Simulation summary

- Ag12In3Au in #229: r2SCAN E_form -0.05 eV/atom
- Cu4GaTe5 in #160: HSE06 (remark: doubtful: it includes the strain energy of another functional's geometry) E_form -0.15 eV/atom
- Mo2Rh4CoNi in #46: r2SCAN E_form -0.15 eV/atom
- HfZrTa2Se8 in #12: r2SCAN+D3(BJ) E_form -1.21 eV/atom
- MgTl2ZnF6 in #123: PBEsol E_form -2.44 eV/atom
- Hf3TaS2Te5Se in #6: mBEEF (remark: doubtful: it includes the strain energy of another functional's geometry) E_form -0.95 eV/atom
- Ge3Si4C3 in #8: OFR2 (remark: doubtful: it includes the strain energy of another functional's geometry) E_form 0.22 eV/atom
- K8Au4P2BiSb in #44: HSE06 E_form -0.51 eV/atom